| Compound | Space group | Case | Functional | Result |
|---|---|---|---|---|
| ordered BaSn0.25Ge0.75O3 | P1 | under biaxial strain of +2% in the (001) plane, other dimensions fixed | HSE06 | mean distance to the nearest neighbour 1.955 Å; shortest distance from Ge to its first shell of neighbours 1.721 Å; longest distance from Ge to its first shell of neighbours 1.821 Å |
| ScGe2 (scandium digermanide) | Cmcm | shear strain of +1.12% between the [100] and [001] directions | r2SCAN | mean distance to the nearest neighbour 2.669 Å; shortest distance from Sc to its first shell of neighbours 2.783 Å; longest distance from Sc to its first shell of neighbours 3.073 Å |
| SnNb2O6 | C2/c | +4.5% biaxial strain in the (001) plane, other dimensions held | r2SCAN | mean distance to the nearest neighbour 1.923 Å; shortest distance from Nb to its first shell of neighbours 1.835 Å; longest distance from Nb to its first shell of neighbours 2.245 Å |
| MnI3 | P63/mcm | spins 90° spiral | rev-vdW-DF2 | mean distance to the nearest neighbour 2.760 Å |
| ordered Sn0.5Ge0.5Si2C2 | Cm | under biaxial strain of -3.6% in the (010) plane, other dimensions fixed | r2SCAN | mean distance to the nearest neighbour 1.911 Å; shortest distance from Ge to its first shell of neighbours 2.230 Å; longest distance from Ge to its first shell of neighbours 2.245 Å |
| ZnHg2Te3 | Immm | with the lattice vectors of Cd2ZnTe3 | r2SCAN | mean distance to the nearest neighbour 2.932 Å; mean distance from the Hg site to its 6 nearest neighbours 3.027 Å |
| Ti4GaC3 | P63/mmc | +2% biaxial strain in the (0001) plane, other dimensions held | r2SCAN | mean distance to the nearest neighbour 2.219 Å; shortest distance from Ga to its first shell of neighbours 2.859 Å; longest distance from Ga to its first shell of neighbours 3.145 Å |
| ordered Ge0.25Sn0.75S1.75Se0.25 | R3m | with the lattice vectors of HfSn3S7Se | r2SCAN | mean distance to the nearest neighbour 2.525 Å; mean distance from the Ge site to its 6 nearest neighbours 2.471 Å |
| Sn2CdSe2Te | Fmm2 | with the lattice vectors of GeSn2Se2Te | PBEsol | mean distance to the nearest neighbour 2.938 Å; mean distance from the Cd site to its 6 nearest neighbours 2.959 Å |
| CoUSb | F-43m | - | PBEsol | mean distance to the nearest neighbour 2.699 Å; lattice constant a 6.233 Å; mean distance from the Co site to its 8 nearest neighbours 2.699 Å |
| Zn2Mg4Ba3Sb6 | P31m | [11-20] axis strained by -2.4%, remaining dimensions unchanged | HSE06 | mean distance to the nearest neighbour 2.926 Å; shortest distance from Sb to its first shell of neighbours 2.764 Å; longest distance from Sb to its first shell of neighbours 2.897 Å |
| ZrMo3S7Te | Pm | with the lattice vectors of Mo3VS7Te | r2SCAN+D3(BJ) | mean distance to the nearest neighbour 2.431 Å; mean distance from the Zr site to its 6 nearest neighbours 2.500 Å |
| Ni2Co5Si2Ge2 | P3m1 | [11-20] axis strained by +2%, remaining dimensions unchanged | PBEsol | mean distance to the nearest neighbour 2.312 Å; shortest distance from Si to its first shell of neighbours 2.240 Å; longest distance from Si to its first shell of neighbours 2.646 Å |
| Cu3Mo | Pmmn | with the lattice vectors of MoNi3 | PBEsol | mean distance to the nearest neighbour 2.439 Å; mean distance from the Cu site to its 12 nearest neighbours 2.526 Å |
| VSn4Te10 | P-3m1 | -3% uniaxial strain along [11-20], other dimensions held | rVV10 | mean distance to the nearest neighbour 2.983 Å; shortest distance from V to its first shell of neighbours 2.807 Å; longest distance from V to its first shell of neighbours 2.821 Å |
| PdPt2AsTe | P21/m | on the lattice of PdNi2AsTe | r2SCAN | mean distance to the nearest neighbour 2.459 Å; mean distance from the Pt site to its first shell of neighbours 2.703 Å |
| SnMo3S7Te | P3m1 | +3% shear strain between [1-100] and [0001] | r2SCAN+D3(BJ) | mean distance to the nearest neighbour 2.460 Å; shortest distance from S to its first shell of neighbours 2.414 Å; longest distance from S to its first shell of neighbours 2.621 Å |
| Ti2As | Pnma | with the lattice vectors of Ti2P | r2SCAN | mean distance to the nearest neighbour 2.506 Å; mean distance from the As site to its 9 nearest neighbours 2.583 Å |
| PbSrSCl2 | P2/m | with the lattice vectors of SrCaSCl2 | r2SCAN+rVV10 | mean distance to the nearest neighbour 2.856 Å; mean distance from the Pb site to its 6 nearest neighbours 2.911 Å |
| AlIn6Sb7 | R3m | [0001] axis strained by +2%, remaining dimensions unchanged | r2SCAN | mean distance to the nearest neighbour 2.817 Å; shortest distance from In to its first shell of neighbours 2.840 Å; longest distance from In to its first shell of neighbours 2.883 Å |
| GaFeY | P4/nmm | under biaxial strain of +2% in the (110) plane, other dimensions fixed | r2SCAN | mean distance to the nearest neighbour 2.579 Å; shortest distance from Ga to its first shell of neighbours 2.448 Å; longest distance from Ga to its first shell of neighbours 2.448 Å |
| NiYS3 | Pnma | under biaxial strain of -3% in the (001) plane, other dimensions fixed | PBEsol | mean distance to the nearest neighbour 2.337 Å; shortest distance from Ni to its first shell of neighbours 2.249 Å; longest distance from Ni to its first shell of neighbours 2.298 Å |
| TiNb4Mo | F-43m | on the lattice of TiV4Mo | r2SCAN | mean distance to the nearest neighbour 2.618 Å; mean distance from the Nb site to its 6 nearest neighbours 2.478 Å |
| BiBa2Br | R-3m | under biaxial strain of -3% in the (0001) plane, other dimensions fixed | HSE06 | mean distance to the nearest neighbour 3.428 Å; shortest distance from Ba to its first shell of neighbours 3.399 Å; longest distance from Ba to its first shell of neighbours 3.515 Å |
| AgCu5P | P4/mmm | shear strain of +2.25% between the [110] and [001] directions | r2SCAN | mean distance to the nearest neighbour 2.405 Å; shortest distance from Cu to its first shell of neighbours 2.315 Å; longest distance from Cu to its first shell of neighbours 3.106 Å |
| SnTe3 | P4/nmm | on the lattice of PbTe3 | r2SCAN | mean distance to the nearest neighbour 3.131 Å; mean distance from the Sn site to its 6 nearest neighbours 3.176 Å |
| V3TiSSe7 | Pm | with the lattice vectors of TiMo3SSe7 | r2SCAN+D3(BJ) | mean distance to the nearest neighbour 2.465 Å; mean distance from the V site to its 6 nearest neighbours 2.479 Å |
| Ga4Au3AgO8 | R-3m | with the lattice vectors of AgAu3In4O8 | HSE06 | mean distance to the nearest neighbour 2.114 Å; mean distance from the Ga site to its 6 nearest neighbours 2.139 Å |
| cubic niobium stannide | - | under biaxial strain of +3% in the (001) plane, other dimensions fixed | r2SCAN | mean distance to the nearest neighbour 2.734 Å; shortest distance from Nb to its first shell of neighbours 2.640 Å; longest distance from Nb to its first shell of neighbours 3.347 Å |
| NbPdSi | Pnma | +2.4% biaxial strain in the (010) plane, other dimensions held | r2SCAN | mean distance to the nearest neighbour 2.549 Å; shortest distance from Pd to its first shell of neighbours 2.457 Å; longest distance from Pd to its first shell of neighbours 2.542 Å |
| VPt4Ge3 | I4/mmm | on the lattice of VRu4Ge3 | PBEsol | mean distance to the nearest neighbour 2.565 Å; mean distance from the Pt site to its 8 nearest neighbours 2.592 Å |
| Ga2CS | I-42d | on the lattice of Al2CS | r2SCAN | mean distance to the nearest neighbour 2.060 Å; mean distance from the Ga site to its 2 nearest neighbours 1.955 Å |